{"compound": "PbSb2O6", "space_group": "#12", "method": "DFT (PBEsol)", "mean distance from the Sb site to its 5 nearest neighbours [Å]": 2.002}